Compound & Space group & System & Functional & Remark & Result \\
\hline
the gas-phase dissociative electron attachment e⁻ + SiH(OH)2 → SiH(OH) + OH⁻ & - & - & r²SCAN-D4//ωB97X-D3(BJ) & not checked against measurements & 0 K thermochemical limit for the reaction 2.54 eV \\
low-density a-InGaZnO$_{4}$ model with ρ = 5.53 g·cm⁻³ & - & O atom (neighbours Ga at 1.93 Å (which has 4 O), Ga at 1.96 Å (4 O), Ga at 1.97 Å (4 O), Ga at 2.13 Å (5 O); 2.21 Å from the defect) at an O vacancy (charge +2; the missing O was bonded to 2 Ga and 1 Zn; nearest metals Ga at 1.8 Å, Zn at 2.0 Å, Ga at 2.1 Å, Ga at 3.3 Å and Ga at 3.7 Å) & r²SCAN ΔSCF & not checked against measurements; a learned potential made the glass; without the cell's charged background, about 0.2 eV higher per unit of positive charge & core-electron binding energy shift ΔCEBE of O 1s from the O mean in the defect-free film 1.53 eV \\
gaseous TiCl2(NH2)2 & - & name: diamidodichlorotitanium & CCSD(T)//ωB97X-D3(BJ) & not checked against measurements & vertical IP 9.93 eV; ionization energy (adiabatic) 9.18 eV; EA_v 0.78 eV; EA_adiab 1.48 eV \\
a single Ag adatom at a B step (with a triangular microfacet) of Ag(111) & - & - & transition-state theory on PBEsol with r²SCAN+rVV10's prefactor & the same calculation in r2SCAN+rVV10 missed its lab check on barriers & step-edge diffusion hop rate per path along the lower side of the step at 25 °C 2.7e+06 s⁻¹; step-edge diffusion hop rate per path along the lower side of the step at 100 °C 3.9e+07 s⁻¹; step-edge diffusion hop rate per path along the lower side of the step at 250 °C 8.2e+08 s⁻¹; step-edge diffusion hop rate per path along the lower side of the step at 400 °C 4.4e+09 s⁻¹ \\
monoclinic ZrO$_{2}$ & P2$_{1}$/c & N-Al pair (N$_{\mathrm{O}}$–Al$_{\mathrm{Zr}}$), charge +2, on the O site with 3 Zr at 2.05 to 2.16 Å, atom: Al with 4 O at 1.82 to 1.91 Å and 1 N at 1.90 Å, part of the defect & HSE06 ΔSCF on r²SCAN geometries & such values missed their lab check, which had only other elements & Al 2p BE shift referenced to the aluminum-on-zirconium defect with charge -1 0.00 eV \\
bare MgO(100) & - & surface Mg atom (bonded to 5 O, and to O of the adsorbate; 0.1 Å above the adsorbate-free surface's top heavy atom; one of 2 alike) beside reacted acetylacetone (enol) (split into C5H7O2 (on Mg) and H (on O)), coverage 0.71 per nm² & r²SCAN ΔSCF on r²SCAN+rVV10 geometries & its calibration, in a metal, may not carry over; other products may be lower & Mg 2p3/2 BE (vs. E$_{vac}$ of the adsorbate-free surface, one-point calibration to experiment) 53.67 eV \\
Ta-O hydrolysis step in acidic wet etching of Ta$_{2}$O$_{5}$ (modeled by the TaO(OH)$_{2}$-OTaO(OH)$_{2}$ cluster) with aqueous H$_{3}$O⁺ & - & reactants plus 4 explicit H2O, etchant conc. 1 M, hydrolysis route & ωB97M-V/SMD//B3LYP-D4 & this method missed its lab check; the change with temperature is unreliable; the metal has fewer neighbors than in many solids, so may react far more easily than its film; the metal may hold too few waters; ωB97M-V's barriers on metals are below measured ones; forms with a further bridge, which can be much lower, were left out & activation free energy at 80 °C (largest rise from the reactants or any earlier minimum) 71.4 kJ mol⁻¹; common logarithm of the transition-state theory (TST) rate per bond per second in 1 molar etchant at 80 °C 2.3; activation free energy at 160 °C (largest rise from the reactants or any earlier minimum) 72.3 kJ mol⁻¹; common logarithm of the transition-state theory (TST) rate per bond per second in 1 molar etchant at 160 °C 4.2 \\
amorphous In-Ga-Zn oxide (In:Ga:Zn = 3:1:2) & - & 11 O atoms (those within 4 Å of the defect) at an O vacancy (charge +2; the missing O was bonded to 1 In, 1 Ga and 2 Zn; nearest metals Ga at 1.9 Å, In at 2.4 Å, Zn at 2.4 Å, Zn at 2.9 Å and Zn at 3.0 Å) & r2SCAN meta-GGA & not checked against measurements; a learned potential made the glass; includes a lasting rearrangement of the glass; without the cell's charged background, about 0.2 eV higher per unit of positive charge & initial-state contribution to the mean oxygen 1s binding-energy shift from the same atoms in the absence of the defect 0.14 eV \\
amorphous HfSiO4 & - & one triplet O2 molecule, at one cell's lowest site, centred 3.1 Å from the nearest atom of the undisturbed glass, closest contact O to Hf 2.78 Å & PBE0-D3(BJ) on r²SCAN+rVV10 geometries & not checked against measurements; a learned potential made the glass; bonds of the glass change; the search can miss sites where the gas takes an electron or reacts & energy of solution from the gas phase (negative if energetically favourable) -0.22 eV \\
a-SiO$_{2}$ with a surface OH coverage of 4.1 per nm² & - & reaction [C2H3O2]* + Ru(EtCp)(dmpd) → dmpd* + [C2H3O2]Ru(EtCp) (Ru(EtCp)(dmpd) = (2,4-dimethylpentadienyl)(ethylcyclopentadienyl)ruthenium) at a full inhibitor layer of acetic acid (bound by AcOH + OH* → C2H3O2* + H2O; 3.4 per nm²), less one molecule per cell,, 1.45 nm² supercell, gas pressure 10 Pa & transition-state theory on optB88-vdW//r²SCAN+rVV10 & not checked against measurements; a higher saddle may lie on the way; from a constrained structure, not a true saddle; one patch of a glass that a learned potential made; the slab has a lower form; with estimated vibrations & log10 of the net turnover frequency in s⁻¹ at 150 °C, neglecting competing reactions -39.3; log10 of the net turnover frequency in s⁻¹ at 250 °C, neglecting competing reactions -32.0; log10 of the net turnover frequency in s⁻¹ at 350 °C, neglecting competing reactions -27.1 \\
TaI$_{5}$(g) + 13/4 SiH$_{2}$Cl$_{2}$(g) → TaSi$_{2}$(s) + 5/4 SiI$_{4}$(g) + 13/2 HCl(g) & - & - & optB88-vdW//rev-vdW-DF2 & this method missed its lab check, putting depositions too far uphill & reaction energy (electronic) 4.25 eV; reaction Gibbs energy at 200 °C with all gaseous species at partial pressures of 1 bar 2.20 eV; reaction Gibbs energy at 300 °C with all gaseous species at partial pressures of 1 bar 1.80 eV; reaction Gibbs energy at 400 °C with all gaseous species at partial pressures of 1 bar 1.40 eV \\
interstitial O in a stack of monoclinic HfO2(010) between Mo(110) electrodes with 5.6 more O per nm² & - & 1.5 Å from the outermost atomic plane of the electrode at interface 2, 9.4×10¹³ cm⁻² & r2SCAN meta-GGA & one site in one model; not checked against measurements & defect formation energy for electrons exchanged with the electrode Fermi level, with respect to O$_{2}$ molecules -3.98 eV \\